According to HISS, oxygen interstitial near the heterointerface of an amorphous SiO<sub>2</sub> film on amorphous InGaZnO<sub>4</sub> (depth 4.7 Å in a-InGaZnO<sub>4</sub> from interface 1, q = +2: 1 Ga, 1 In and 1 O neighbours, q = -2: 2 Ga and 2 In neighbours) (remark: one site in one model; the defect moves or rebonds away from this site; its depth differs with its charge; the same calculation in HSE06 missed its lab check) has a +2/0 CTL referenced to the VBM of amorphous InGaZnO<sub>4</sub> of 1.37 eV.